Calculations on YVGe (P4/nmm) with PBEsol yield a density of electronic states g(E) within roughly 0.2 eV on either side of the Fermi level of 0.731 states/eV per atom, a spin polarization around the Fermi energy of 19.53 %, a Hill shear modulus of 50.35 GPa, a Young's modulus E in the Hill approximation of 130.0 GPa, an elastic stiffness constant C11 of 139.7 GPa and an elastic stiffness constant C12 of 111.7 GPa.